WPbCa₂O₆ (space group C2/m, no. 12) was studied in DFT (LDA) (remark: doubtful: it includes the strain energy of another functional's geometry), where its formation energy equals -2.6 eV/atom.
Y2Pt3PdZn2 (space group P3m1) was studied in AM05, where its formation energy equals -0.9 eV/atom.
Within PET-OMAD-S (machine-learned potential), Nb2GeC MAX phase (space group P63/mmc) is found to have a formation energy of -0.6 eV/atom.
ordered IrGa₀.₅Al₀.₅ (space group P4/mmm, no. 123) was studied in DFT-HSE06 (remark: doubtful: it includes the strain energy of another functional's geometry), where its formation energy equals -0.9 eV/atom.
Within optB88-vdW, WVIr2 (space group P4/mmm) is found to have a formation energy of -0.4 eV/atom.
ordered Mg₀.₅Cd₀.₅GeAs₂ (space group I4̄, no. 82) was studied in DFT-r2SCAN, where its formation energy equals -0.3 eV/atom.
Within optB88-vdW, ordered InAs₀.₂₅Sb₀.₇₅ (space group Pmm2, no. 25) is found to have a formation energy of -0.1 eV/atom.
Within AM05, ordered Hf₀.₅Ti₀.₅Cu₂In (space group P4/mmm, no. 123) is found to have a formation energy of -0.2 eV/atom.
Within DFT (LDA), TaHfS₃Se (space group P3m1, no. 156) is found to have a formation energy of -1.3 eV/atom.
Within r2SCAN+rVV10, HgLiCsF₆ (space group P3m1, no. 156) (remark: doubtful: it includes the strain energy of another functional's geometry) is found to have a formation energy of -1.9 eV/atom.
Ni₆BSi₂ (space group P6̄2m, no. 189) was studied in DFT-HSE06 (remark: doubtful: it includes the strain energy of another functional's geometry), where its formation energy equals -0.5 eV/atom.
Within rSCAN, Al₃NiPtCo (space group P4mm, no. 99) (remark: doubtful: it includes the strain energy of another functional's geometry) is found to have a formation energy of -0.7 eV/atom.
ordered Ga₀.₂₅Al₀.₇₅P₀.₂₅Sb₀.₇₅ (space group Cm, no. 8) was studied in DFT-PBEsol, where its formation energy equals -0.2 eV/atom.
ordered MoTe₀.₂₅S₀.₂₅Se₁.₅ (space group Cm, no. 8) was studied in r2SCAN+rVV10, where its formation energy equals -0.7 eV/atom.
Al₄BSb₅ (space group R3m, no. 160) was studied in DFT-PBEsol, where its formation energy equals 0.1 eV/atom.
Within r2SCAN+rVV10, AlNi₄Y (space group Cmmm, no. 65) is found to have a formation energy of -0.5 eV/atom.